First-principles data

Compound	Symmetry	System	Theory	Ionization energy [eV]
AsO₂	-	two-dimensional structure	r2SCAN meta-GGA	9.01
CuScSrTe₃	#63	(110)-oriented surface, 12.1 Å thick film	HSE06 hybrid DFT	4.91